Crystal; Symmetry; Case; Theory; Remark; Volume [Å^3/atom]
Mo6InSi; P4/mmm; -; r²SCAN; -; 15.7
Y4P3Bi; Pm-3m; at 1 GPa; SOGGA; -; 23.6
rhombohedral PtNi2In4; No. 166; -; SevenNet-l3i5 (machine-learned potential); -; 19.6
Zr3MoCo2Cu2; P4mm; -; SevenNet-l3i5 (machine-learned potential); doubtful: it relaxed to a cell whose proportions differ from the given one's by over 8%; 15.9
TaCo2Al; Fm-3m; -; TM; -; 12.9
tetragonal Ti4Mn3Rh; No. 123; -; PBEsol; -; 13.1
tetragonal Y2TiIrSi2; No. 115; -; PET-OMat-S (machine-learned potential); -; 19.4
orthorhombic Sr2SiS4; No. 40; -; SevenNet-0 (machine-learned potential); -; 25.8
tetragonal SnCdSe2; No. 123; -; PBEsol; -; 24.2
La4Ni8CuAgSb6; I-42m; -; r²SCAN; -; 19.4
monoclinic MgLaIrGe2; No. 5; -; MACE-MPA-0 (machine-learned potential); -; 20.2
ZrNb; Pmm2; -; HISS; -; 20.6